Simulation summary

Calculations on the reaction Ru(acac)(CO)2* + H2 → RuH(CO)2* + Hacac on methylated amorphous SiO2 (a model of SiOCH), with 2.8 Si-CH3 and 1.4 OH per nm², carrying the product of O-H* + Ru(acac)2(CO)2 → O-Ru(acac)(CO)2* + Hacac (1.45 nm² supercell, gas pressure 10 Pa) with transition-state theory on r²SCAN+rVV10 (remark: not checked against measurements; one patch of a glass that a learned potential made; the slab may have a lower form) yield a log10 of the rate coefficient for desorption of the gaseous product in s⁻¹ at 250 °C of 4.7 and a log10 of the reaction probability per surface collision at 250 °C of -6.4.